Calculations on Cmcm ScSi(001) on R-3m GeSb2Te4(0001) with r2SCAN+rVV10 (remark: this method failed a lab check: work of separation) yield a W_sep of 0.83 J/m2.
Calculations on Cr(110) deposited on MoO₂(1̄01) with r2SCAN+rVV10 yield a W_sep of 3.10 J/m2, a Wad (capped at 2γ_metal) of 3.10 J/m2, a contact angle (CA) of 91 ° and an equilibrium interface separation deq of 1.27 Å.
With r2SCAN+rVV10, we obtain for the TlF(001)/PbF₂(110) interface a W_sep of 0.33 J/m2, a shortest interfacial contact distance of 2.69 Å and a potential step due to the interface dipole of -0.20 eV.
With r2SCAN+rVV10, we obtain for the NaF(100)/PrOBr(001) interface a W_sep of 0.18 J/m2, a shortest interfacial contact distance of 3.00 Å and a potential step due to the interface dipole of -0.09 eV.
With r2SCAN+rVV10, we obtain for the Nb(111)/ZrNi₃(0001) interface a W_sep of 3.72 J/m2, a shortest interfacial contact distance of 2.47 Å and a Φ(Nb) − Φ(ZrNi₃) of -0.95 eV.
With r2SCAN+rVV10, we obtain for the Ti₆Ge₅(011)/NiAl(110) interface a W_sep of 2.91 J/m2, a shortest interfacial contact distance of 2.30 Å and a Φ(Ti₆Ge₅) − Φ(NiAl) of -1.11 eV.
With r2SCAN+rVV10, we obtain for the LaSe(100)/Sc₂S₃(001) interface (remark: this method failed a lab check: work of separation) a W_sep of 1.04 J/m2.
With r2SCAN+rVV10, we obtain for R-3m Cs2O(0001) on P63mc CdSe(10-10) a W_sep of 0.37 J/m2, a shortest interfacial contact distance of 3.82 Å and a potential step due to the interface dipole of -2.64 eV.
With r2SCAN+rVV10, we obtain for the PrH₂(110)/HfSi₂(021) interface a W_sep of 1.43 J/m2, a shortest interfacial contact distance of 2.50 Å and a Φ(PrH₂) − Φ(HfSi₂) of -2.97 eV.
With r2SCAN+rVV10, we obtain for the K₃AuO(110)/AlF₃(011̄2) interface a W_sep of 0.27 J/m2, a shortest interfacial contact distance of 2.59 Å and a potential step due to the interface dipole of -2.08 eV.
Calculations on P42/nmc HfO2(101) on P-3m1 Ge2Sb2Te5(0001) with r2SCAN+rVV10 yield a W_sep of 0.41 J/m2, a shortest interfacial contact distance of 2.92 Å and a potential step due to the interface dipole of 0.23 eV.
Calculations on the tetragonal BaTiO₃(100)/trigonal La₂O₃(0001) interface with r2SCAN+rVV10 yield a W_sep of 1.55 J/m2, a shortest interfacial contact distance of 1.85 Å and a potential step due to the interface dipole of 0.83 eV.